| crystal | case | theory | remark | result |
|---|---|---|---|---|
| a free-standing (100) film of 6 cation layers cut from polar orthorhombic (Pca21) ZrO2 | polar axis c, with 1 × (O replaced by NH) on each face per 26 Å² cell | r2SCAN+rVV10 | the same calculation in HSE06 missed its lab check; sensitive to the arrangement of H; the k-mesh can miss a band edge | ionisation energy (from the bulk band edge, mean of both faces) 6.76 eV |
| substrate-free Hf₀.₅Zr₀.₅O₂ film 6 cation layers thick, cut parallel to the (100) plane of the antipolar Pbca crystal | alternating Hf/Zr planes, 2 F substituting for each of 2 O per 27 Å² per side, indexed to a 10.0 × 5.2 × 5.1 Å cell | r2SCAN+rVV10 | not checked against measurements; the k-mesh can miss a band edge | ionisation energy (mean of both faces) 7.71 eV; electron affinity (mean of both faces) 3.39 eV; calculated band gap (counting any surface states) 4.33 eV |
| a free-standing (011) film of 5 cation layers cut from non-polar orthorhombic (Pbcn) HfO2 | indexed on a 4.9 × 5.7 × 5.2 Å cell, bare | r2SCAN+rVV10 | the same calculation in HSE06 missed its lab check; it may have no barrier to the lower form; only metastable; the k-mesh can miss a band edge | ionisation energy (from the bulk band edge, mean of both faces) 6.87 eV |